Computed values

| Formula | Case | Method | Remark | Surface-normal component of the infrared intensity per cell [km/mol] |
|---|---|---|---|---|
| (101)-oriented alpha-cristobalite SiO2 with 4.9 Q3 Si-OH surface sites per nm² | band of the antisymmetric deformation of CH3 bonded to Hf (mixed with the bend of CH bonded to two C and Hf; 2 modes per cell) at the reacting site after the step O-H* + Hf(MeCp)2Me(OMe) → O-Hf(MeCp)Me(OMe)* + MeCpH, 1.6 nm² cell | rev-vdW-DF2 | not checked against measurements; the product may have lower forms | 2.0 |
| β-Si3N4(0001) with 6.0 NH2 and 6.0 NH per nm² | band of the antisymmetric Si-N stretch of N bonded to Hf and two Si (one mode per cell) at the reacting site after the step N-H* + HfCl4 → N-HfCl3* + HCl, 1.5 nm² cell | r²SCAN+rVV10 | not checked against measurements; the product may have lower forms | 57 |